Computed values

## Ba5In4S7Te4 [Imm2], +1% biaxial strain in the (001) plane
PBEsol results
longest In bond length in the first coordination shell: 2.800 Å
relative change in the (001) interplanar spacing: -0.822 %

## InAlPSb [Pmm2], +0.75% biaxial strain in the (010) plane
r2SCAN results
longest In bond length in the first coordination shell: 2.780 Å
relative change in the (010) interplanar spacing: -0.464 %

## Al5InGa2Sb2As6 [Pm], +1% uniaxial strain along [010]
PBEsol results
longest In bond length in the first coordination shell: 2.780 Å
strain averaged over the two transverse directions: -0.259 %

## Al5InAs3P3 [P1]
PBEsol results
longest In bond length in the first coordination shell: 2.615 Å

## In2AlN3 [Cmc21], +1.5% biaxial strain in the (100) plane
PBEsol results
longest In bond length in the first coordination shell: 2.204 Å
relative change in the (100) interplanar spacing: -1.132 %

## In2GaAl3N6 [Cm], +0.75% biaxial strain in the (001) plane
PBE results
longest In bond length in the first coordination shell: 2.197 Å
relative change in the (001) interplanar spacing: -0.568 %

## InGe2TaTe8 [Cm], +1.5% uniaxial strain along [010]
PBE+D3(BJ) results
longest In bond length in the first coordination shell: 2.990 Å
strain averaged over the two transverse directions: -0.432 %

## In4NPAs2 [Cm], -1% biaxial strain in the (001) plane
PBE results
longest In bond length in the first coordination shell: 2.750 Å
relative change in the (001) interplanar spacing: 1.002 %

## Sc2InGaO6 [Cm], -1.5% uniaxial strain along [010]
PBE results
longest In bond length in the first coordination shell: 2.297 Å
strain averaged over the two transverse directions: -0.601 %

## InGa2AlO6 [Cm], +1% biaxial strain in the (100) plane
PBE results
longest In bond length in the first coordination shell: 2.240 Å
relative change in the (100) interplanar spacing: -1.206 %

## ordered InP0.5As0.5 [Pm], -0.5% biaxial strain in the (001) plane
PBEsol results
longest In bond length in the first coordination shell: 2.634 Å
relative change in the (001) interplanar spacing: 0.293 %

## Sc6InN7 [Immm], -3% uniaxial strain along [010]
PBE results
longest In bond length in the first coordination shell: 2.371 Å
strain averaged over the two transverse directions: 0.791 %